According to binary-encounter-Bethe (BEB) theory on G0W0 levels//ωB97X-D3(BJ), gaseous Mo(EtCp)(CO)2 (name: dicarbonyl(ethylcyclopentadienyl)molybdenum) (remark: not checked against measurements) has a total electron ionization cross section at 50 eV of 29.0 Å², a total electron ionization cross section at 70 eV of 30.6 Å², a total electron ionization cross section at 100 eV of 29.9 Å², a total electron ionization cross section at 200 eV of 23.9 Å², a total electron ionization cross section at 500 eV of 14.1 Å² and a total electron ionization cross section at 1000 eV of 8.58 Å².
At the binary-encounter-Bethe (BEB) theory on G0W0 levels//ωB97X-D3(BJ) level, gaseous HfCp2 (name: bis(cyclopentadienyl)hafnium) (remark: not checked against measurements; a ground state's spin is unsure) shows a total electron ionization cross section at 50 eV of 30.6 Å², a total electron ionization cross section at 70 eV of 31.3 Å², a total electron ionization cross section at 100 eV of 29.8 Å², a total electron ionization cross section at 200 eV of 23.0 Å², a total electron ionization cross section at 500 eV of 13.2 Å² and a total electron ionization cross section at 1000 eV of 7.96 Å².
At the binary-encounter-Bethe (BEB) theory on G0W0 levels//ωB97X-D3(BJ) level, gaseous CdMe (name: methylcadmium) (remark: not checked against measurements) shows a total electron ionization cross section at 50 eV of 8.28 Å², a total electron ionization cross section at 70 eV of 8.60 Å², a total electron ionization cross section at 100 eV of 8.34 Å², a total electron ionization cross section at 200 eV of 6.75 Å², a total electron ionization cross section at 500 eV of 4.10 Å² and a total electron ionization cross section at 1000 eV of 2.53 Å².
According to binary-encounter-Bethe (BEB) theory on G0W0 levels//ωB97X-D3(BJ), gaseous Mo(MeCp)(CO)2 (name: dicarbonyl(methylcyclopentadienyl)molybdenum) (remark: not checked against measurements) has a total electron ionization cross section at 50 eV of 26.3 Å², a total electron ionization cross section at 70 eV of 27.8 Å², a total electron ionization cross section at 100 eV of 27.1 Å², a total electron ionization cross section at 200 eV of 21.7 Å², a total electron ionization cross section at 500 eV of 12.8 Å² and a total electron ionization cross section at 1000 eV of 7.81 Å².
At the binary-encounter-Bethe (BEB) theory on G0W0 levels//ωB97X-D3(BJ) level, gaseous InEtCl (name: chloro(ethyl)indium) (remark: not checked against measurements) shows a total electron ionization cross section at 50 eV of 13.9 Å², a total electron ionization cross section at 70 eV of 14.4 Å², a total electron ionization cross section at 100 eV of 13.9 Å², a total electron ionization cross section at 200 eV of 11.0 Å², a total electron ionization cross section at 500 eV of 6.51 Å² and a total electron ionization cross section at 1000 eV of 3.97 Å².
According to binary-encounter-Bethe (BEB) theory on G0W0 levels//ωB97X-D3(BJ), gaseous Mo(PF3)2 (name: bis(trifluorophosphine)molybdenum) (remark: not checked against measurements; a ground state's spin is unsure) has a total electron ionization cross section at 50 eV of 17.1 Å², a total electron ionization cross section at 70 eV of 18.9 Å², a total electron ionization cross section at 100 eV of 19.2 Å², a total electron ionization cross section at 200 eV of 16.5 Å², a total electron ionization cross section at 500 eV of 10.4 Å² and a total electron ionization cross section at 1000 eV of 6.51 Å².
At the binary-encounter-Bethe (BEB) theory on G0W0 levels//ωB97X-D3(BJ) level, gaseous FeCpMe(CO)2 (name: dicarbonyl(cyclopentadienyl)(methyl)iron) (remark: not checked against measurements) shows a total electron ionization cross section at 50 eV of 22.5 Å², a total electron ionization cross section at 70 eV of 24.5 Å², a total electron ionization cross section at 100 eV of 24.7 Å², a total electron ionization cross section at 200 eV of 20.7 Å², a total electron ionization cross section at 500 eV of 12.8 Å² and a total electron ionization cross section at 1000 eV of 7.90 Å².
According to binary-encounter-Bethe (BEB) theory on G0W0 levels//ωB97X-D3(BJ), gaseous Ni(CO)3(CNMe) (name: tricarbonyl(methyl isocyanide)nickel) (remark: not checked against measurements) has a total electron ionization cross section at 50 eV of 17.4 Å², a total electron ionization cross section at 70 eV of 19.4 Å², a total electron ionization cross section at 100 eV of 19.9 Å², a total electron ionization cross section at 200 eV of 17.5 Å², a total electron ionization cross section at 500 eV of 11.3 Å² and a total electron ionization cross section at 1000 eV of 7.14 Å².